Simulation summary

formula  symmetry  system  method  remark  result
the reaction Mo(N(CH3)2)* + H* → Mo* + HN(CH3)2* on Mo(110)  -  -  rev-vdW-DF2  the saddle is only one stage's, and another may be higher; DFT didn't follow the whole path  Mo-N distance in the transition state (breaking bond) 2.22 Å; N-H distance in the transition state (forming bond) 1.40 Å; magnitude of the transition state's imaginary frequency (rigid slab) 1175 cm-1; net Bader charge on the adsorbate in the transition state -0.19 e; zero-point correction to the forward barrier -0.03 eV
a shorted capacitor of tetragonal (P4mm) PbTiO3 (001) between Co-ended CoAl(001) electrodes  -  17 cation planes thick, ending in PbO, CsCl-type CoAl strained to fit the film, abrupt single-domain model, at the interface that the polarization points away from  r2SCAN+rVV10  not checked against measurements  distance from the film's outermost cations to the electrode's first plane 2.36 Å; buckling of the electrode's first plane 0.22 Å; Bader charge of the nearer half of the electrode 2.09 e/nm²; mean Bader charge of the film's outermost O -1.16 e; greatest height of the film's O beyond its outermost cations 0.46 Å
the aqueous equilibrium [Ru(HO2)(OH)3(H2O)2] + H2O2 ⇌ [Ru(HO2)2(OH)2(H2O)2] + H2O  -  ligand, in any protonation state: peroxide  ωB97M-V/C-PCM//B3LYP-D4 with no outer waters  not checked against measurements, and ωB97M-V/SMD's mean absolute error on binding constants is 8.1 log units  log10 of the equilibrium constant at 25 °C 3.2
reactant complex of the gas-phase reaction RuO4 + SiF(OSiH3)3 → RuO3(OSi(OSiH3)3)F  -  singlet; second reactant: a molecular model of a fluoride; surface modeled: silica  ωB97X-D3(BJ)  -  Si-F distance (bond that the reaction breaks) 1.60 Å; Si-F Mayer bond order (bond that the reaction breaks) 1.12; Ru-F distance (bond that the reaction forms) 3.10 Å; Ru-F Mayer bond order (bond that the reaction forms) 0.04; Si-O distance (bond that the reaction forms) 3.27 Å; Si-O Mayer bond order (bond that the reaction forms) 0.00
Au adatom on a free-standing 1H-MoS2 monolayer with a single top-side S vacancy, biaxially stretched by 4%  -  where it lands from above  r2SCAN+rVV10  -  Bader charge of Au -0.26 e; Hirshfeld moment of Au 0.09 μB; net spin moment 1 μB; shortest Au-Mo distance 2.71 Å
first transition state in the aqueous cleavage of the B-O bond of B(OH)2-OSi(OH)3 (a cluster model of borosilicate glass) by water (helped by H2SO4)  -  3 further explicit waters, etchant at 1 mol/L, its parts already together, associative path; at this point: B-O forms  ωB97M-V/SMD//B3LYP-D4  -  B-O Wiberg bond order (bond to the leaving group) 0.83; intrinsic atomic orbital charge on the central B 0.92 e; intrinsic atomic orbital charge on the leaving O -0.87 e; B-O Wiberg bond order (forming bond) 0.26
a-InGaZnO (In:Ga:Zn = 1:3:6)  -  O atom (bonded to 2 Ga and 1 Zn; 3.08 Å from the defect) at an O vacancy holding one H (charge -1; as H on metal; the missing O was bonded to 1 In, 2 Ga and 1 Zn; nearest metals Ga at 1.7 Å, Ga at 1.7 Å, Zn at 1.9 Å, In at 2.6 Å and Ga at 3.2 Å)  HSE06 on r2SCAN geometries  such values missed their lab check; a learned potential made the glass; metals trap two of the electrons, and in HSE06 such forms are almost never as stable as charge +1  quadrupole coupling C_Q of ¹⁷O 4.25 MHz
a-InGaZnO (In:Ga:Zn = 2:1:1)  -  Ga atom (with a share of the trapped electrons; neighbours O at 1.84, 1.98 and 2.01 Å; nearest metal Zn at 2.45 Å; 1.68 Å from the defect) at an O vacancy (charge 0; the missing O was bonded to 1 In, 1 Ga and 1 Zn; nearest metals Zn at 1.5 Å, Ga at 1.7 Å, In at 2.1 Å, Ga at 2.9 Å and Zn at 3.5 Å)  LAK on r2SCAN geometries  such values missed their lab check; a learned potential made the glass  quadrupole coupling C_Q of ⁷¹Ga -27.6 MHz; field-gradient asymmetry η 0.48
reaction Ru(EtCp)(dmpd)* + O* → Ru(EtCp)* + CH3C(CH2)CHC(CH2)(CH3)O* on Ru(10-15)  -  dmpd: 2,4-dimethylpentadienyl  rev-vdW-DF2  this method missed its lab check; the saddle is only one stage's, and another may be higher; a lower path, on which other bonds change too, may exist; the barrier may be far too high, as the path may not begin at the reactant's lowest pose; DFT didn't follow the whole path  activation barrier from the separately adsorbed reactants 3.38 eV
iridium  Fm-3m  unsupported nanowire of diameter 0.65 nm with its axis along [100], made, 9 atoms per repeat, 300 K, current along the wire  RPBE on rescaled r2SCAN geometries  not checked against measurements; functionals differ widely on its moments; its moments gain little, and may vanish with more k-points  ballistic conductance (Fermi level shifted by -0.2 eV) 5.43 G₀; ballistic conductance (Fermi level shifted by -0.1 eV) 5.09 G₀; ballistic conductance (Fermi level shifted by +0.1 eV) 4.60 G₀; ballistic conductance (Fermi level shifted by +0.2 eV) 6.62 G₀
a free-standing (110) film of 8 cation layers cut from monoclinic (P21/c) HfO2  -  with 3 NH3 taken up on each face per 38 Å² cell  one-shot HSE06 on r2SCAN+rVV10 orbitals and geometries  not checked against measurements; some molecules are loosely bound and turn easily; sensitive to the arrangement of H; the k-mesh can miss a band edge  ionisation energy (mean of both faces) 6.11 eV; electron affinity (mean of both faces) 0.76 eV; computed band gap (counting any surface states) 5.35 eV
gas-phase ion-pair formation e⁻ + MoCl5(NHtBu) → MoCl5⁻ + NHtBu⁺ (rearranged) + e⁻  -  -  r2SCAN-D4//ωB97X-D3(BJ)  not checked against measurements; the neutral has a lower form  thermochemical threshold energy at 0 K 2.64 eV
wurtzite gallium nitride  P63mc  phosphorus dopant on a gallium site (P_{Ga})  DD-RSH-CAM  a further charge may be stable  highest stable charge 2 e; lowest stable charge 0.00 e
SiF4 adsorbed on an amorphous Al2O3 surface carrying 7.2 F per nm²  -  coverage 0.90 per nm², reacted: split into SiF3 (on Al, F and O) and F (on Al), 1 Si-F bond opened  RPBE-D3//r2SCAN+rVV10  not checked against measurements; one small patch, and a learned potential made the glass; the surface is metastable, as it has a lower form; other products may be lower  reactive adsorption energy from the gas (negative if exothermic) -1.05 eV
a-In-Ga-O (cation ratio In:Ga = 2:1)  -  Ga atom (bonded to 4 O; 1.93 Å from the defect) at an O vacancy (charge 0; the missing O was bonded to 2 In and 1 Ga; nearest metals In at 1.5 Å, In at 1.8 Å, Ga at 1.9 Å, Ga at 3.5 Å and In at 3.6 Å)  r²SCAN  not checked against measurements; a learned potential made the glass; with the core hole its sign may differ  initial-state Ga 1s binding-energy shift (relative to its element's mean in the defect-free film) -0.02 eV; initial-state Ga 1s binding-energy shift (relative to the same atom without the defect) 0.32 eV
CaCdSn  P-62m  r2SCAN structure  r²SCAN  -  ballistic conductance per area (across the (0001) plane) 0.0457 ×10¹⁵ S/m²; ballistic conductance per area (across the (10-10) plane) 0.0615 ×10¹⁵ S/m²; ballistic conductance per area (across the (11-20) plane) 0.0624 ×10¹⁵ S/m²; ballistic conductance per area (across the (10-11) plane) 0.0552 ×10¹⁵ S/m²
isolated system of one neutral hafnium atom and one neutral tungsten atom  -  lowest electronic state found, relative to the separate atoms  scalar-relativistic PBE0  not checked against measurements  interaction energy (0.9 Å apart) 434.9 eV; interaction energy (1 Å apart) 255.7 eV
NiSi  Pnma  Pd migration by the vacancy mechanism, on Si's site, paired with a vacancy of Si, axes b < a < c  PBEsol on r2SCAN geometries  the same calculation in r2SCAN missed its lab check; may not be converged with the cell's size; an upper bound  activation energy of diffusion at a fixed vacancy concentration 1.27 eV
gas-phase ion-pair formation e⁻ + Se(OH)(OMe) → Se(OMe)⁺ + OH⁻ + e⁻  -  -  B2GP-PLYP-D3(BJ)//ωB97X-D3(BJ)  not checked against measurements  thermochemical threshold energy at 0 K 9.71 eV
gaseous HfCl  -  -  PBE0-D3(BJ)  spin-orbit coupling is treated only roughly  dipole moment 1.56 D; HOMO energy -5.12 eV; computed HOMO-LUMO gap 3.03 eV; zero-point energy 2.3 kJ/mol; standard entropy at 298 K 257 J/(mol K); harmonic wavenumber of the strongest infrared band 378 cm-1
H2S on clean W(110)  -  coverage 0.88 per nm², intact  r2SCAN+rVV10  this method missed its lab check; at best metastable, as a reacted form is lower in r2SCAN+rVV10  adsorption energy (negative if bound) -1.41 eV
α-cristobalite SiO2(101) with 4.9 NH2 per nm²  -  -  HSE06//r2SCAN+rVV10  the surface is metastable, as it has a lower form; a thin slab's edges, which may be those of its other face  valence band maximum relative to the vacuum level -6.70 eV
interstitial Sn in organosilicate glass (SiCOH) with CH2 making up a quarter of the inter-silicon bridges  -  mean over cells' lowest sites  DD-PBE0 on r2SCAN geometries  not checked against measurements; the glass is a bond-switching model  transition level above valence band (+2/+1) 3.12 eV; transition level above valence band (+1/0) 4.01 eV
gas-phase dissociation GeH2Ph → GeHPh + H  -  -  ωB97M-V//ωB97X-D3(BJ)  not checked against measurements  bond dissociation energy at 0 K 2.23 eV
CF3COOH on O-terminated TiN(111), with 1 ML O in the next-layer N sites and 1/3 of the O atoms capped by H  -  coverage 1.08 per nm², intact  r2SCAN+rVV10  not checked against measurements; an idealized termination  adsorption energy (negative if bound) -1.08 eV
interstitial H near the interface of GeO2 on Ge(001)  -  2.4 Å into the amorphous GeO2 from interface 1, bonded to 1 O at charge +1, bonded to 1 O at charge -1  HISS  one site in one model; the H stays a proton, with its electrons on the stack's own atoms; the same calculation in HSE06 missed its lab check  transition level above valence band of Ge (0/-1) 0.26 eV
wurtzite-type GaN with gadolinium substituted on 8.33% of the cation sites  -  (0001) film at +3% biaxial strain, one quasi-random Ga44Gd4N48 cell  r2SCAN+rVV10  -  density 6.138 g/cm³; effective polar phonon frequency (perpendicular to c) 488 cm-1; effective polar phonon frequency (along c) 467 cm-1
substitutional As on Si sites at the CoSi(001)/TiN(111) interface (B20 CoSi, Ti-terminated TiN)  -  one solute atom per 1.15 nm², matched at 6:15 surface cells, rotated by 0°, TiN strained by 1.5% and -2.4%  r²SCAN  not checked against measurements; an idealized interface, with no sites tried inside the TiN; the host has moments that may be an artifact; the interface was relaxed in a higher electronic state  segregation energy from a substitutional site in bulk CoSi (negative if bound) (most stable site) -0.87 eV
an isolated pair of neutral B and Ni atoms  -  lowest electronic state found, relative to the separate atoms  scalar-relativistic r2SCAN  not checked against measurements  interaction energy (0.1 Å apart) 9938.6 eV; interaction energy (0.125 Å apart) 6923.0 eV; interaction energy (0.15 Å apart) 5038.5 eV; interaction energy (0.2 Å apart) 2876.2 eV; interaction energy (0.25 Å apart) 1763.1 eV; interaction energy (0.3 Å apart) 1148.8 eV
silicon-I  -  zinc–vacancy complex (Zn_{Si}–v_{Si}), charge -1, spin 1/2, about Cs symmetry, nucleus: Si with 3 Si at 2.35 to 2.39 Å and 1 Zn at 2.73 Å, 5.51 Å from the atom with the most spin  DD-PBE0 on HSE06 geometries  the isotropic part lacks core polarization  isotropic ²⁹Si hyperfine coupling a -215 MHz; axial ²⁹Si hyperfine coupling b (A∥ = a + 2b) -18.2 MHz
EI fragmentation PH2(SiH3) + e⁻ → [SiH3]⁺ + PH2 + 2e⁻ (gas phase)  -  -  ωB97M-V//ωB97X-D3(BJ)  not checked against measurements  thermochemical threshold energy at 0 K 11.03 eV
wet-etch step in which aqueous NH2O⁻ breaks the Si-O bond of the SiO2 cluster model Si(OSiH3)2F-OSiH3  -  3 further explicit waters, etchant at 1 mol/L, associative path  ωB97M-V/SMD//B3LYP-D4  this method missed its lab check  gas-phase electronic part of the Gibbs energy barrier at 25 °C 118.0 kJ/mol; continuum solvation part of the Gibbs energy barrier at 25 °C -59.7 kJ/mol; zero-point part of the Gibbs energy barrier at 25 °C -3.3 kJ/mol; thermal enthalpy part of the Gibbs energy barrier at 25 °C -3.9 kJ/mol; entropic (-TΔS) part of the Gibbs energy barrier at 25 °C 9.0 kJ/mol